Computed values

transition-state theory on optB88-vdW//r2SCAN+rVV10 run on amorphous HfO2 with 6.7 OH/nm², GaCl3 adsorbed on a full inhibitor layer of aniline (bound by aniline + OH* → C6H6N* + H2O; 4.2 per nm²), A = 1.19 nm² per cell (remark: not checked against measurements; one patch of a glass that a learned potential made; with estimated vibrations) finished: molecular desorption activation energy from the local Arrhenius slope at 250 °C = 1.02 eV, log10 of the rate constant for non-dissociative desorption in s⁻¹ at 150 °C = 6.0, log10 of the rate constant for non-dissociative desorption in s⁻¹ at 250 °C = 8.3, log10 of the rate constant for non-dissociative desorption in s⁻¹ at 350 °C = 9.9
rev-vdW-DF2//r2SCAN+rVV10 run on 0.25 ML O(hcp)/Ru(0001) in the (2×2) phase, reaction Hf(OtBu)4 → Hf(OtBu)3* + OtBu* (Hf(OtBu)4 = tetrakis(tert-butoxo)hafnium), A = 1.76 nm² per cell (remark: not checked against measurements) finished: ΔEr for forming the adsorbed products from the non-interacting reactants, with the surface annealed = -2.31 eV
r2SCAN+rVV10 run on TiN (100), bare, reaction [C6H6N]* + ZrCp(NMe2)3 → NMe2* + [C6H6N]Zr(C5H5)(NMe2)2 (ZrCp(NMe2)3 = (cyclopentadienyl)tris(dimethylamido)zirconium) at a full inhibitor layer of aniline (bound by aniline → C6H6N* + ½ H2; 4.5 per nm²), A = 1.78 nm² per cell (remark: not checked against measurements; from a constrained structure, not a true saddle) finished: ΔETS (vs. separated reactants) = 4.82 eV
transition-state theory on optB88-vdW//r2SCAN+rVV10 run on amorphous SiO2 with 4.1 OH/nm², HfCl4 adsorbed on a full inhibitor layer of benzoic acid (bound by PhCOOH + OH* → C7H5O2* + H2O; 3.4 per nm²), surface cell area 1.45 nm², p = 10 Pa (remark: not checked against measurements; one patch of a glass that a learned potential made; the slab has a lower form; with estimated vibrations) finished: log10 of the fractional coverage of physisorbed or chemisorbed intact molecules in equilibrium with the gas at 250 °C, not counting reactions = -3.7
transition-state theory on optB88-vdW//r2SCAN+rVV10 run on bare Cu(111) surface, trihydrido(trimethylamine)aluminium adsorbed on a full inhibitor layer of aniline (bound by aniline → C6H6N* + ½ H2; 5.4 per nm²), surface cell area 1.48 nm², p = 10 Pa (remark: not checked against measurements; with estimated vibrations) finished: log10 of the fractional coverage of physisorbed or chemisorbed intact molecules in equilibrium with the gas at 250 °C, not counting reactions = -8.9
transition-state theory on optB88-vdW//r2SCAN+rVV10 run on bare W(110), reaction Mo(NMe2)4 → C8H23MoN4* + H* (by C-H scission; Mo(NMe2)4 = tetrakis(dimethylamido)molybdenum) at a full inhibitor layer of aniline (bound by aniline → C6H6N* + ½ H2; 2.7 per nm²), less one molecule per cell,, 1.48 nm² cell, gas at 10 Pa (remark: not checked against measurements; an unconfirmed saddle; assumes that the H is carried off; its electronic state is in doubt; with estimated vibrations) finished: base-10 logarithm of the per-site net rate in s⁻¹ at 150 °C, assuming no competing reactions = -1.7, base-10 logarithm of the per-site net rate in s⁻¹ at 250 °C, assuming no competing reactions = -2.6, base-10 logarithm of the per-site net rate in s⁻¹ at 350 °C, assuming no competing reactions = -3.1